DFT results

KCr$_3$O$_8$ in C2/m, #12 was studied in hybrid DFT (HSE06), where its computed band gap equals 3.21 eV.
MgRh$_3$B$_2$ in P6/mmm, #191 was studied in DFT (r2SCAN), where its computed band gap equals 0.00 eV.